First-principles data

Holes in Bi4Si3O12 in I-43d was studied in r²SCAN+SOC, where its Seebeck coefficient at 900 K and a carrier concentration of 1e+18 cm⁻³ equals 748 μV K⁻¹, its Seebeck coefficient at 900 K and a carrier concentration of 1e+19 cm⁻³ equals 550 μV K⁻¹, its Seebeck coefficient at 900 K and a carrier concentration of 1e+20 cm⁻³ equals 352 μV K⁻¹ and its Seebeck coefficient at 900 K and a carrier concentration of 1e+21 cm⁻³ equals 159 μV K⁻¹.

Within r2SCAN, SnCr2MgSe6 in R3, No. 146 (for T = 300 K) is found to have a force from third-order IFCs as % of that from second-order IFCs at classical thermal displacements of 18, a four-phonon scattering as a percentage of all scattering of heat-carrying phonons of 4 and a wave-like tunneling share of κL in percent of 3.